bare Mo(110) versus amorphous SiO2 with 4.1 OH per nm², initial uptake of MoO2Cl2 after the inhibitor methanesulfonic acid (100 Pa; a layer with a one-molecule gap in each cell wherever it stays), precursor at 10 Pa by transition-state theory on r2SCAN+rVV10 (no better than guessing on published processes) (remark: this method missed its lab check on sticking probabilities; first steps on ideal surfaces, not a film's selectivity; one patch of a glass that a learned potential made; the limits are for a further step that takes 1 s or no time; the slab has a lower form; this approach missed its lab check on selectivity; uptake on Mo(110) is rough) -> lower limit of log10 of the uptake rate on Mo(110) over that on SiO2 (250 °C) -4.0, upper limit of log10 of the uptake rate on Mo(110) over that on SiO2 (250 °C) 7.3